DFT results

[r2SCAN] trigonal BrI2N3Sr6 in P-3m1: crystal density = 4.76 g cm⁻³, formation energy ΔE_cp relative to the most competing phases = 2 meV per atom, cohesive energy per atom = 3.79 eV per atom